Computed values

bare InP(110), Cl atom (bonded to Si, and to In of the surface) of intact adsorbed SiMe3Cl, coverage 0.68 per nm²
functional: r²SCAN on r²SCAN+rVV10 geometries
Bader charge of Cl (ground state): -0.76 e
Bader charge of Cl (with the core hole, counting its charge): -0.04 e
adsorbate's gain of Bader electrons with the core hole (which overstates the charge transfer): 0.15

(100)-oriented Si₀.₅Ge₀.₅ in the 2×1 dimer reconstruction with one chemisorbed Cl at every dimer atom, surface Cl atom (bonded to Al of the adsorbate; 2.2 Å above the adsorbate-free surface's top heavy atom) beside reacted AlEt3 (split into C4H10AlCl (with Cl from the slab, with no bond to the surface) and C2H5 (on Si)), surface coverage 0.82 nm⁻²
functional: r²SCAN on r²SCAN+rVV10 geometries
remark: one random arrangement of the alloy; other products may be lower
Bader charge of Cl (ground state): -0.82 e
Bader charge of Cl (with the core hole, counting its charge): 0.00 e

OH-terminated m-HfO₂(001) (7.6 bridging OH nm⁻²), Cl atom (bonded to Cl, and to Hf of the surface; accepting an H bond from O) of intact adsorbed Cl2, surface coverage 0.95 nm⁻²
functional: r²SCAN on r²SCAN+rVV10 geometries
Bader charge of Cl (ground state): -0.03 e

bare Ir(111), Cl atom (bonded to Si) of intact adsorbed SiMe2Cl2, coverage 0.98 per nm²
functional: r²SCAN on r²SCAN+rVV10 geometries
remark: at best metastable, as a reacted form is lower; the hole is probably overscreened in this small cell; a charge-transfer final state, so the main line may lie higher
Bader charge of Cl (with the core hole, counting its charge): -0.06 e
adsorbate's gain of Bader electrons with the core hole (which overstates the charge transfer): 0.41